## wurtzite zinc monosulfide(11-20) (space group P6<sub>3</sub>mc, no. 186), thickness t = 3.8 Å
HSE06@PBE results
valence band maximum below the vacuum level: 7.2 eV
lab value: ZnS (phase not stated): ionisation energy 7.5 eV (photothreshold)

## GdCl3 (space group P63/m), (0001) surface, 6.1 Å film
r2SCAN results
valence band maximum below the vacuum level: 7.3 eV

## GaAs, (110) film, about 10 Å thick
PBE results
valence band maximum below the vacuum level: 4.9 eV

## ScAlN<sub>2</sub>(11-20) (space group P3m1, no. 156), thickness t = 8.3 Å
vdW-DF-C09 results
valence band maximum below the vacuum level: 4.2 eV

## ScPO4 (space group I-4), (100) surface, 8.6 Å film
PBE0 results
valence band maximum below the vacuum level: 8.3 eV

## FeTeS(010) (space group P2<sub>1</sub>/c, no. 14), thickness t = 5.9 Å
BLYP results
remark: doubtful
valence band maximum below the vacuum level: 4.3 eV

## RbBSe3 (space group P21/c), (010) surface, 12.3 Å film
PBEsol results
valence band maximum below the vacuum level: 3.8 eV

## moly disulfide, 2D form
HSE03 results
valence band maximum below the vacuum level: 6.2 eV

## WMo<sub>2</sub>AlN<sub>4</sub>(010) (space group Cm, no. 8), thickness t = 6.2 Å
PBE results
valence band maximum below the vacuum level: 4.2 eV

## Cd2HgZn2S5 (space group R3m), (11-20) surface, 4.0 Å film
PBEsol results
valence band maximum below the vacuum level: 5.9 eV

## SrCu<sub>2</sub>O<sub>3</sub>(100) (space group Cmmm, no. 65), thickness t = 7.8 Å
r2SCAN results
valence band maximum below the vacuum level: 4.3 eV

## Pb<sub>3</sub>GeSe<sub>4</sub>, 2D form
PBE results
remark: doubtful
valence band maximum below the vacuum level: 4.3 eV

## Hf<sub>2</sub>Se<sub>3</sub>S<sub>3</sub> (space group Pm, no. 6), 2D form, 1L
PBE+D3(BJ) results
remark: doubtful
valence band maximum below the vacuum level: 5.6 eV

## Mg<sub>2</sub>H<sub>2</sub>O<sub>3</sub> (space group P-3m1, no. 164), 2D form, 1L
rev-vdW-DF2 results
valence band maximum below the vacuum level: 4.0 eV

## GeBi<sub>2</sub>Te<sub>4</sub> (space group R-3m, no. 166), 2D form, 1L
rVV10 results
valence band maximum below the vacuum level: 5.4 eV

## SnBiSbTe<sub>4</sub> (space group R3m, no. 160), 2D form, number of layers: 2
TPSS results
remark: doubtful
valence band maximum below the vacuum level: 4.9 eV